Computed values

orthorhombic CuAl(001) surface (space group #51), outermost layer Cu, subsurface Al / DFT-r2SCAN / outward relaxation of surface Cu atoms relative to the slab center: -0.20 Å
monoclinic MgZn7O8 (space group #8), Cl incorporated on the O sublattice (ClO), 2a position with (x, y, z) = (0.28, 0, 0.67) / r2SCAN with HSE06 band edges / (0/+1) defect level above the top of the valence band: 2.77 eV / (0/+1) defect level below the bottom of the conduction band: 0.04 eV
hexagonal GdNHBr (space group #186) / r2SCAN+rVV10 / minimum N–H interatomic distance: 1.03 Å / minimum Gd–N interatomic distance: 2.31 Å / minimum H–Br interatomic distance: 2.80 Å
delafossite CuScO2(01-15) surface (space group #166), outermost layer half a layer of ScO2, subsurface Cu / DFT-r2SCAN / computed band gap at the surface: 1.03 eV
ZnS0.364Se0.636 (space group #216), statistically disordered mixed crystal / DFT-r2SCAN / formation energy from the elements: -0.89 eV/atom
monoclinic BaYAgSe3(10-1) surface (space group #11), outermost layer Ba, subsurface Se / r2SCAN+rVV10 / outward relaxation of surface Ba atoms relative to the slab center: -0.44 Å
monoclinic Sb3AsSe6(001) surface (space group #11), outermost layer Se, subsurface Sb and Se, from the bulk band edges / DFT-HSE06 / ionization potential: 4.98 eV
rhombohedral BiScS2(10-11) surface (space group #166), outermost layer half a layer of Bi, subsurface S / DFT-r2SCAN / outward relaxation of surface Bi atoms relative to the slab center: -0.81 Å
LaNiSb2 (space group P4/nmm), (001) surface, ending in half a plane of Sb over La / DFT-r2SCAN / work function Φ: 4.75 eV
hexagonal In2Bi(10-10) surface (space group #194), outermost layer InBi, subsurface InBi / r2SCAN+rVV10 / work function Φ: 4.06 eV
beta-CaSiO3 (space group #2), F incorporated on the O sublattice (FO), 2i site, fractional coordinates 0.24, 0.63, 0.52, growth regime where this defect forms most readily / r2SCAN with HSE06 band edges / defect formation energy with E_F halfway between the VBM and CBM: 0.45 eV
SrIrSi (space group P4/nmm) / r2SCAN+rVV10 / layer strain upon isolation from the bulk: -0.2 % / bulk layer spacing d: 8.64 Å / shortest interatomic distance between layers: 4.40 Å
tetragonal BaCoSn (space group #129) / r2SCAN+rVV10 / minimum Co–Sn interatomic distance: 2.67 Å / minimum Ba–Co interatomic distance: 3.38 Å
tetragonal HgCd3Te4 (space group #115), Te-on-Hg antisite (TeHg) / r2SCAN+rVV10 with HSE06 band edges (remark: further charges may be stable) / number of unpaired electrons in the +2 charge state: 0.00 / number of unpaired electrons in the +1 charge state: 1 / number of unpaired electrons in the 0 charge state: 0.00 / number of unpaired electrons in the -2 charge state: 0.00
KMo6S8 (space group R-3), (10-11) surface, ending in half a plane of K over S / DFT-r2SCAN / outward relaxation of surface K atoms relative to the slab center: -0.06 Å
Y4Ga2O9 (space group P21/c), Cr on Ga's site, site 4e at 0.45 0.17 0.12 / r2SCAN with HSE06 band edges / ZPL energy for hole capture by the 0 charge state: 3.50 eV / lattice relaxation energy for hole capture by the 0 charge state: 1.40 eV / mean energy of the phonons coupled to hole capture by a centre of charge 0: 70 meV / Huang–Rhys factor (lower bound) for hole capture in the 0 charge state: 20.0 / classical nonradiative hole-trapping barrier (defect charge 0 before capture): 0.79 eV / free-to-bound emission peak (radiative hole capture, initial q = 0): 2.10 eV
α-Si3N4 (space group #159), N vacancy (VN), 2a position with (x, y, z) = (0, 0, 0.29) / r2SCAN with HSE06 band edges / (-3/-2) defect level above the top of the valence band: 5.43 eV / (-3/-2) defect level below the bottom of the conduction band: 0.71 eV
orthorhombic BaBi2S4(001) surface (space group #63), outermost layer BaS, subsurface S, from the bulk band edges / DFT-HSE06 / electron affinity (EA): 3.29 eV
chalcopyrite CuAlS2, interstitial Cu (Cu(i)) / r2SCAN with HSE06 band edges (remark: further charges may be stable) / free-to-bound emission linewidth at 300 K (hole capture in charge state -1): 0.41 eV
cubic Ag4(SO4)Te (space group #198), neutral O vacancy (VO), 4a site (0.28, 0.28, 0.28), O-rich conditions / DFT-r2SCAN / formation energy E_f: 2.50 eV
C14 ZrV2(0001) surface, outermost layer 3 V, subsurface Zr / DFT-r2SCAN / work function Φ: 4.34 eV
tetragonal Mg2HgZnS4 (space group #121), Zn-on-Mg antisite (ZnMg) / r2SCAN with HSE06 band edges (remark: further charges may be stable) / (0/+2) defect level above the top of the valence band: 0.12 eV / (0/+2) defect level below the bottom of the conduction band: 2.67 eV
orthorhombic GeAs2 (space group #55), neutral As vacancy (VAs), Wyckoff position 4g (0.23, 0.54, 0), As-rich limit / r2SCAN+rVV10 / formation energy E_f: 1.89 eV
Ce2SiI2 (space group P-3m1) / r2SCAN+rVV10 / energy per unit area required to peel a layer from the bulk: 12.6 meV Å⁻² / layer exfoliation energy (ΔE_exf): 42 meV atom⁻¹ / monolayer work function: 4.53 eV / single-layer total magnetization: 2 μB per formula unit